First-principles data

At the HSE06 level, CdK₂SbH (space group P2₁/m) shows a lattice parameter a of 7.519 Å, a cell length b of 4.822 Å, a lattice parameter c of 8.491 Å, a ρ of 3.545 g/cm³, a mean nearest-neighbour (NN) spacing of 2.570 Å and an angle between the a and c axes of the conventional cell of 107.5 °.